DFT (r2SCAN) run on CsCl-type ScIr finished: phonon-limited resistivity at 300 K along the best direction in r2SCAN = 3.08 μΩ cm
DFT (r2SCAN) run on antiperovskite Sc3InN finished: phonon-limited resistivity at 300 K along the best direction in r2SCAN = 21.50 μΩ cm
DFT (r2SCAN) run on NaOs2P2 (I4/mmm) finished: phonon-limited resistivity at 300 K along the best direction in r2SCAN = 31.40 μΩ cm
DFT (r2SCAN) run on YThGa4 (P6/mmm) finished: phonon-limited resistivity at 300 K along the best direction in r2SCAN = 34.39 μΩ cm, ratio of the highest to the lowest resistivity by direction in r2SCAN = 1.45, phonon-limited resistivity at 77 K by Ziman's formula in r2SCAN = 7.83 μΩ cm, rise of the phonon-limited resistivity with temperature at 300 K in r2SCAN = 0.35 % per K, Drude lifetime of the electrons at 300 K = 8.4 fs, plasma energy in r2SCAN = 3.90 eV
DFT (r2SCAN) run on L12 TiPd3 finished: phonon-limited resistivity at 300 K along the best direction in r2SCAN = 12.84 μΩ cm, ratio of the highest to the lowest resistivity by direction in r2SCAN = 1, phonon-limited resistivity at 77 K by Ziman's formula in r2SCAN = 1.78 μΩ cm, rise of the phonon-limited resistivity with temperature at 300 K in r2SCAN = 0.37 % per K, Drude lifetime of the electrons at 300 K in r2SCAN = 53.1 fs, plasma energy in r2SCAN = 2.68 eV
DFT (r2SCAN) run on Co2P (Fm-3m) finished: phonon-limited resistivity at 300 K along the best direction in r2SCAN = 4.59 μΩ cm, ratio of the highest to the lowest resistivity by direction in r2SCAN = 1, phonon-limited resistivity at 77 K by Ziman's formula in r2SCAN = 0.41 μΩ cm, rise of the phonon-limited resistivity with temperature at 300 K in r2SCAN = 0.41 % per K, Drude lifetime of the electrons at 300 K = 30.0 fs, plasma energy in r2SCAN = 5.96 eV
DFT (r2SCAN) run on TiAlB4 (P6/mmm) finished: phonon-limited resistivity at 300 K along the best direction in r2SCAN = 10.51 μΩ cm, ratio of the highest to the lowest resistivity by direction in r2SCAN = 1.13, phonon-limited resistivity at 77 K by Ziman's formula in r2SCAN = 0.36 μΩ cm, rise of the phonon-limited resistivity with temperature at 300 K = 0.536 % per K, Drude lifetime of the electrons at 300 K in r2SCAN = 15.0 fs, plasma energy in r2SCAN = 5.35 eV
DFT (r2SCAN) run on SrCuSb (P-6m2) finished: phonon-limited resistivity at 300 K along the best direction in r2SCAN = 53.68 μΩ cm, ratio of the highest to the lowest resistivity by direction in r2SCAN = 1.73, phonon-limited resistivity at 77 K by Ziman's formula in r2SCAN = 12.48 μΩ cm, rise of the phonon-limited resistivity with temperature at 300 K in r2SCAN = 0.35 % per K, Drude lifetime of the electrons at 300 K in r2SCAN = 23.5 fs, plasma energy in r2SCAN = 1.83 eV